First-principles data

| Compound | Space group | Case | Theory | Remark | Result |
|---|---|---|---|---|---|
| AlAs (F-43m) with Be on 3.12% of the Al sites (6.8×10²⁰ cm⁻³) | - | periodic array of neutral dopants, at the undoped r2SCAN lattice, no spin-orbit coupling | r2SCAN meta-GGA | the same calculation in HSE06 missed its lab check | m_opt (pristine host, rigid-band model, equal hole density) 0.552 m_0; unscreened intraband plasma energy ħω_p of the dopant-free host with the Fermi level rigidly shifted to the same hole density 1.31 eV |
| HfZrO4 | Pc, monoclinic | Al on the Hf site next to La on the Zr site, polar orthorhombic phase, Hf and Zr in alternate (001) planes, charge -1, spin 1/2, about C1 symmetry, nucleus: O with 2 Zr at 2.04 to 2.17 Å and 1 Hf at 2.13 Å, 4.57 Å from the atom with the most spin | r2SCAN on HSE06 geometries | this charge is never the stable one; in a test radical the isotropic part was over 25% off the all-electron value | isotropic hyperfine interaction with the oxygen-17 nucleus -8.43 MHz; ¹⁷O dipolar hyperfine coupling T (A∥ = a_iso + 2T) -7.10 MHz |
| reaction 2 NiCp2(g) + 13/4 [AlH(CH3)2]2(g) → Ni2Al3(s) + 7/2 Al(CH3)3(g) + 4 CpH(g) + 5/2 CH4(g) | - | - | r2SCAN+rVV10//rev-vdW-DF2 | this method missed its lab check, putting depositions too far uphill | ΔE_elec of reaction -3.65 eV; reaction Gibbs energy at 200 °C with all gaseous species at partial pressures of 1 bar -6.47 eV; reaction Gibbs energy at 300 °C with all gaseous species at partial pressures of 1 bar -7.10 eV; reaction Gibbs energy at 400 °C with all gaseous species at partial pressures of 1 bar -7.71 eV |
| 4H-SiC | - | As on the Si site next to F on the C site, 4H polytype, charge +2, on the C site with 4 Si at 1.89 Å and the Si site with 4 C at 1.89 to 1.90 Å, atom: As with 3 C at 1.95 to 1.98 Å, part of the defect | r2SCAN ΔSCF | such values missed their lab check | As 3d core-level binding energy shift relative to substitutional As on the Si site in charge state +1 -1.16 eV; As 3d initial-state CLS vs. As_Si (q = +1) -1.14 eV; final-state component of the As 3d CLS (vs. As_Si with q = +1) -0.02 eV |